Calculated properties

Q: What does the study of a defect (r²SCAN, against HSE06's band edges) give for the antimony interstitial (Sb_i) in orthorhombic BaCaSi [Pnma, no. 62]?
A: The defect formation energy E_f (E_F at midgap, most favorable chemical potentials) is 2.25 eV and the interstitial formation energy at mid-gap (elemental reference) is -0.45 eV.

Task: estimate the the study of a defect (r²SCAN+rVV10, against HSE06's band edges) result for an antimony atom occupying a selenium lattice site (SbSe) in tetragonal Mg4SSe2Te [P-4m2, no. 115].
Answer: defect formation energy E_f (E_F at midgap, most favorable chemical potentials) 1.20 eV